Within r²SCAN, the (110) face of D4-ordered silver antimony telluride (12.0 Å thick film) is found to have an average nearest-neighbour interatomic distance of 2.841 angstrom, a geometric slab thickness excluding atomic radii of 10.72 angstrom and a shortest interatomic distance of 2.731 angstrom. Within r²SCAN, the (110) face of Y₄HfRh₅ [P4/mmm, tetragonal] (9.4 Å thick film) is found to have an average nearest-neighbour interatomic distance of 2.791 angstrom, a geometric slab thickness excluding atomic radii of 7.464 angstrom and a shortest interatomic distance of 2.615 angstrom. The (100) face of TiNbGe [I4/mmm, tetragonal] (11.2 Å thick film) was studied in r²SCAN, where its average nearest-neighbour interatomic distance equals 2.628 angstrom, its geometric slab thickness excluding atomic radii equals 9.765 angstrom and its shortest interatomic distance equals 2.577 angstrom. The (10-10) face of YZn₂Ga [P6₃/mmc, hexagonal] (7.4 Å thick film) was studied in r²SCAN, where its average nearest-neighbour interatomic distance equals 2.690 angstrom, its geometric slab thickness excluding atomic radii equals 6.019 angstrom and its shortest interatomic distance equals 2.633 angstrom. The (110) surface of RuRhPt2Al4 [P4mm] (4.3 Å film) was studied in r²SCAN, where its average nearest-neighbour interatomic distance equals 2.541 angstrom, its geometric slab thickness excluding atomic radii equals 2.211 angstrom and its shortest interatomic distance equals 2.499 angstrom. The (10-10) surface of Sc3Pt4In [R-3m] (6.6 Å film) was studied in r²SCAN, where its average nearest-neighbour interatomic distance equals 2.682 angstrom, its geometric slab thickness excluding atomic radii equals 5.346 angstrom and its shortest interatomic distance equals 2.557 angstrom. The (100) surface of TiPtPdAu [I-4m2] (5.9 Å film) was studied in r²SCAN, where its average nearest-neighbour interatomic distance equals 2.661 angstrom, its geometric slab thickness excluding atomic radii equals 4.146 angstrom and its shortest interatomic distance equals 2.549 angstrom. Within HSE06+D3, a sheet of InSbSe₃ [P3m1, trigonal] (N = 3 layers) is found to have an average nearest-neighbour interatomic distance of 2.747 angstrom, a vertical distance between the top and bottom atoms of 25.88 angstrom and a mean interlayer distance of 9.687 angstrom.